Compound, Symmetry, Case, Functional, Remark, Result
zincblende Si0.5Ge0.5, F-43m, "technetium-on-silicon substitution, chemically ordered alloy, total spin moment of 2 μ_B in the +1 charge state and 1 μ_B in the 0 charge state", DD-r2SCAN, -, mass-weighted displacement ΔQ between the charge states (+1/0) 0.95 amu^½ Å; largest displacement of an atom between the charge states (+1/0) 0.04 Å
the gas-phase dissociative ionization e⁻ + SiH3(iPr) → SiH2(iPr)⁺ + H + 2 e⁻, -, -, B2GP-PLYP-D3(BJ)//ωB97X-D3(BJ), not checked against measurements, thermochemical threshold energy at 0 K 10.78 eV
amorphous SiO2 with 4.1 OH per nm², -, "band of the Si-O stretch of OH bonded to Si (mixed with the motion of the slab's own bonds; the higher in wavenumber of 2 such; 2 modes per cell) at the reacting site after the step O-H* + SiMe3(NMe2) → O-SiMe2(NMe2)* + CH4, 1.5 nm² cell", r2SCAN+rVV10, "such values missed their lab check in r2SCAN+rVV10; one small patch, and a learned potential made the glass; noisy force constants; the product may have lower forms", harmonic wavenumber (intensity-weighted mean) 988 cm-1; harmonic wavenumber with D in place of H 983 cm-1
α-germanium, -, "complex formed by an interstitial hydrogen atom and silicon on a lattice site, at the measured lattice, charge +1, C3v symmetry, local vibrational mode: the 3rd highest of 4, a bend or wag of H across its bonds to Si and Ge, 2-fold degenerate", DFT (r2SCAN), -, isotope shift of the harmonic wavenumber (³⁰Si in place of ²⁸Si at the defect's Si) -0.8 cm-1
clean Si(100)-p(2×2) with buckled dimers, -, "Cl atom (bonded to Si of the surface; one of 3 alike) of reacted NbCl5 (split into Cl2Nb (on Si) and 3 × Cl (on Si)), surface coverage 0.85 nm⁻²", HSE06 ΔSCF on r2SCAN+rVV10 geometries, not checked against measurements; other products may be lower, "core-level Cl 2p3/2 binding-energy shift (relative to Cl bonded to Nb in gaseous NbCl5, the mean over its unlike such atoms) -2.04 eV"
monoclinic InGaZnO4 (IGZO), P2/m, "complex formed by a zinc vacancy and a gallium antisite on the zinc site, Ga and Zn ordered in rows, charge 0, spin 1/2, about Cs symmetry, nucleus: O with 1 Zn at 2.02 Å and 3 In at 2.15 to 2.19 Å, 2.71 Å from the atom with the most spin", DD-PBE0 on HSE06 geometries, "this charge is never the stable one; the sign means little, as η is near 1", quadrupole coupling eQVzz/h of ¹⁷O 1.01 MHz
a free-standing (010) film of 5 cation layers cut from polar orthorhombic (Pmn21) HfO2, -, "indexed on a 3.4 × 5.1 × 3.8 Å cell, bare", r2SCAN on r2SCAN+rVV10 geometries, not checked against measurements, surface energy (mean of both faces) 1.6 J/m2; energy relative to the bulk monoclinic (P21/c) phase 639.1 meV per cation; energy of the crystal that it was cut from relative to the bulk monoclinic (P21/c) phase 125.0 meV per cation; magnitude of the difference between its faces' vacuum levels 0.67 eV
orthorhombic Al3Ni, Pnma, nickel vacancy, DFT (r2SCAN), not checked against measurements; a lower path may exist, migration volume (along a) 7.2 Å³; Vineyard attempt frequency (along a) 68 THz; magnitude of the saddle's imaginary frequency (along a) 3.2 THz